Simulation summary

1. isolated slab with 8 metal-atom layers built from bulk ferroelectric Pca21 ZrO2 in the (101) orientation, polar c axis, 1 O replaced by N on the positive surface and as many H⁺ adsorbed on the negative surface per 37 Å² cell: PBEsol on r2SCAN+rVV10 geometries (remark: not checked against measurements; sensitive to the arrangement of H) vacuum level difference between the polar faces (positive minus negative) 0.38 eV
2. a free-standing (001) film of 6 cation layers cut from polar orthorhombic (Pca21) Hf0.5Zr0.5O2, polar axis c, Hf and Zr in alternate planes, with 2 × (OH⁻ added on the positive face and H⁺ added on the negative face) per 26 Å² cell, faces named by its polarization as cut: PBEsol on r2SCAN+rVV10 geometries (remark: not checked against measurements; the film left that phase as it relaxed, and what it became depends on the search; sensitive to the arrangement of H) vacuum level difference between the polar faces (positive minus negative) 0.00 eV
3. a free-standing (101) film of 8 cation layers cut from polar orthorhombic (Pca21) HfO2, polar axis c, with 1 × (O replaced by N on the positive face and H⁺ added on the negative face) per 36 Å² cell: r2SCAN+rVV10 (remark: not checked against measurements; sensitive to the arrangement of H) vacuum level difference between the polar faces (positive minus negative) 0.75 eV, IE shift vs. bare film (from bulk Ev, avg. of both faces) -0.32 eV